{"formula": "CuAgBrI", "sg": "R3m", "xc": "PBE+D3(BJ)", "hole mass (harmonic mean over directions) [m_e]": 0.553}
{"formula": "Al4Te2SeS", "sg": "Pm", "case": "+1% biaxial strain in the (100) plane, other dimensions held", "xc": "LDA", "hole mass (harmonic mean over directions) [m_e]": 1.540}
{"formula": "YNbO4", "sg": "P2_1", "case": "+2.25% uniaxial strain along [001], other dimensions held", "xc": "r²SCAN", "hole mass (harmonic mean over directions) [m_e]": 1.863}
{"formula": "LiNbO3", "sg": "C2/m", "case": "-1.5% biaxial strain in the (010) plane", "xc": "LDA", "hole mass (harmonic mean over directions) [m_e]": 1.469}
{"formula": "Na2PtO6", "sg": "R-3", "xc": "GGA-PBEsol", "remark": "doubtful", "hole mass (harmonic mean over directions) [m_e]": 2.406}
{"formula": "PbGeTi2O6", "sg": "I4mm", "case": "-3% biaxial strain in the (001) plane", "xc": "MS2", "hole mass (harmonic mean over directions) [m_e]": 0.849}
{"formula": "tetragonal PbTiO3", "sg": "P4mm", "case": "-1.2% biaxial strain in the (110) plane", "xc": "GGA-PBE", "hole mass (harmonic mean over directions) [m_e]": 0.570, "energy relative to the unstrained cell [meV/atom]": 2.273, "mean in-plane stress, positive in tension [GPa]": -2.032}
{"formula": "InGaSe2", "sg": "P3m1", "case": "+3% uniaxial strain along [11-20], other dimensions held", "xc": "r2SCAN+rVV10", "hole mass (harmonic mean over directions) [m_e]": 0.188}